a-In-Ga-O (cation ratio In:Ga = 1:2), O atom (bonded to 2 In and 1 Ga; 3.77 Å from the defect) at interstitial H (charge -1; as a hydroxyl; nearest metals In at 2.5 Å, In at 2.5 Å, In at 2.5 Å, Ga at 2.9 Å and Ga at 3.1 Å); LAK on r²SCAN geometries (remark: such values missed their lab check; a learned potential made the glass; metals trap two of the electrons, and in HSE06 such forms are almost never as stable as charge +1; includes a lasting rearrangement of the glass); ¹⁷O quadrupolar coupling constant C_Q 4.52 MHz
amorphous 4:1:1 indium-gallium-zinc oxide, O atom (bonded to 1 In, 2 Ga and 1 Zn at 1.88 to 2.27 Å), defect-free, quenched sample 7; HSE06 on r²SCAN geometries (remark: such values missed their lab check; a learned potential made the glass); ¹⁷O quadrupolar coupling constant C_Q -3.21 MHz